Task: estimate the HSE06 result for SnAu2 [P4/nmm, No. 129].
Answer: calculated band gap 0.00 eV

Task: estimate the HSE06 result for Sn2YIn [P4/mmm, No. 123] (remark: without LO-TO splitting).
Answer: ω_max(Γ) 162 1/cm

Task: estimate the PBEsol result for monoclinic AlNbO4 [C2/m].
Answer: calculated E_g (direct) 3.826 eV

Q: What does r2SCAN+D3(BJ) give for W3MoS7O [Pm]?
A: The average distance between S and its 3 nearest neighbours is 2.397 Å and the average distance between O and its 3 nearest neighbours is 2.089 Å.

Task: estimate the PET-OMat-S (machine-learned potential) result for CuPtMo2 [Pmm2, No. 25].
Answer: minimum optical phonon frequency ω_min at the Γ point (imaginary modes negative) 85.58 1/cm

Q: What does LDA give for ordered SrHf0.5Zr0.5O3 [Pm, No. 6]?
A: The average electron effective mass is 0.54 m0.

Task: estimate the vdW-DF3-opt2 result for ordered Sn0.3Si0.7 [I-4m2, No. 119] (uniaxial strain ε = +3% along [110]).
Answer: cell volume per atom 24.6 Å^3/atom

Q: What does SevenNet-0 (machine-learned potential) give for NiZn3Ru4P4 [P-43m, No. 215]?
A: The heat of formation is -0.31 eV atom⁻¹.

Task: estimate the mTASK result for molybdenum phosphide [P-6m2, No. 187] (+3% (11-20) biaxial strain, out-of-plane dimension fixed).
Answer: density of states within about 0.2 eV of the Fermi energy 0.368 states/eV per atom and mean Fermi speed 6.520 10⁵ m/s

Q: What does r²SCAN give for AlCa2AsO6 [Fm-3m, No. 225]?
A: The minimum optical phonon frequency ω_min at the Γ point (imaginary modes negative) is -180.1 1/cm, the average high-frequency dielectric constant is 3.636, the isotropically averaged refractive index n(λ → ∞) is 1.907 and the birefringence (n_e − n_o) is 0.000.

Q: What does LDA give for ordered Ba0.5Ca0.5PdO3 [Amm2, No. 38]?
A: The cell volume per atom is 11.8 Å^3/atom.

Task: estimate the MS2 result for TiZr2Pb3O9 [P3m1, No. 156] (remark: doubtful: it includes the strain energy of another functional's geometry).
Answer: heat of formation -2.59 eV atom⁻¹